DFT results

According to r2SCAN, Co₂Fe₄SiGe [P4̄m2, no. 115] (1:1 superlattice) has a real refractive index (589 nm) of 3.263 and a real refractive index (193 nm) of 2.173.

According to MACE-MPA-0 (machine-learned potential), PtRhIn4 [Pmmn] (2 + 2 superlattice) has an enthalpy of formation of -0.40 eV per atom.

According to BLYP, Bi₂Ru₃Ti₂ [R3m, no. 160] has an electron effective mass of 0.75 m₀.

At the PBEsol+DMFT level, NiPtAuZn [P4/mmm] (1 + 1 superlattice) shows a largest long-lived d-shell local moment in the paramagnetic state of 0.456 μB, a maximum instantaneous local moment of a d shell of 1.016 μB and a quasiparticle mass enhancement factor m*/mb of 2.227.

According to MACE-MPA-0 (machine-learned potential), GaInCd₂Ag₂ [Pm, no. 6] has a compression modulus of 50 GPa.

According to PBEsol, Cd₄Mg₂S₄TeSe [Cm, no. 8] has a harmonic mean of the directional hole effective masses of 0.268 m₀.

At the PBEsol level, FeCoNi2 [P4/mmm] shows an average volume per atom of 10.6 Å³ per atom.

At the r2SCAN level, hexagonal close-packed Nb shows a density of 8.337 g/cm3, an avg. NN distance rNN of 2.859 angstrom, an a-axis lattice constant of 2.859 angstrom, a cell parameter along the c axis of 5.228 angstrom and an average distance between Nb and its 12 nearest neighbours of 2.975 angstrom. Measurements on Nb (cubic, Im-3m) find a density of 8.57 g/cm³ (298 K).

At the PET-OMat-S (machine-learned potential) level, GaAu₃Te₄ [I4̄2m, no. 121] shows an average volume per atom of 30.9 Å³ per atom.

According to r2SCAN, Pb₂MgCaBa₂ [Pmc2₁, no. 26] (1:1 superlattice) has an average volume per atom of 36.2 Å³ per atom.

At the rVV10 level, SnAuU [P6₃/mmc, no. 194] (remark: doubtful: it includes the strain energy of another functional's geometry) shows an enthalpy of formation of -0.21 eV per atom.

At the SOGGA level, Ti2MgZnGa2 [P-6m2] (1 + 1 superlattice) shows an average volume per atom of 15.6 Å³ per atom.

According to OFR2, Rh3Sn [Pm-3m] (remark: doubtful: it includes the strain energy of another functional's geometry) has an enthalpy of formation of -0.21 eV per atom.

According to AM05, CaC2-type BaO₂ has an electron effective mass of 0.55 m₀.

According to LDA, Zn₂Ni₂SrBaSi₄ [C222, no. 21] has a density of states N(E) averaged over approximately EF ± 0.4 eV of 0.503 states/eV per atom.

According to PET-OMat-S (machine-learned potential), RhCo₄ [I4/m, no. 87] has a compression modulus of 142 GPa.

At the HSE06 level, RhCsS₂ [R3̄m, no. 166] shows an average volume per atom of 22.2 Å³ per atom.

At the PBEsol level, InAlGa₂PAs₃ [Pm, no. 6] (3:3 superlattice) shows an electron effective mass of 0.05 m₀.

According to PBEsol, a freestanding sheet of ZnSnS₂ (bilayer, 180° twist, S above a hollow site) has a density of states N(E) averaged over approximately EF ± 0.2 eV of 0.284 states/eV per atom.

According to PBEsol, Zn₂YLaAs₂O₂ [P2₁/m, no. 11] (2:2 superlattice) has an enthalpy of formation of -1.90 eV per atom.

According to PET-MAD-S 1.6 (machine-learned potential), SnInPt₂Ba₂Ge₄ [P4mm, no. 99] (1:1 superlattice) has an average volume per atom of 23.5 Å³ per atom.

At the SevenNet-0 (machine-learned potential) level, NbGaSrBaO₆ [F4̄3m, no. 216] (1:1 superlattice) shows an enthalpy of formation of -2.65 eV per atom.

According to PBEsol, Bi₂SnGa₂ [I4/mmm, no. 139] has a density of states N(E) averaged over approximately EF ± 0.4 eV of 0.477 states/eV per atom.

According to PBEsol, Au₂SrBaAs₂ [P6̄m2, no. 187] (2:2 superlattice) has an enthalpy of formation of -0.93 eV per atom.